Rb₂NiZn₃F₁₀ (space group P-1) | r2SCAN | total magnetic moment per atom: 0.1 Bohr magnetons per atom
CoCu (space group R-3m) | optB88-vdW | total magnetic moment per atom: 0.8 Bohr magnetons per atom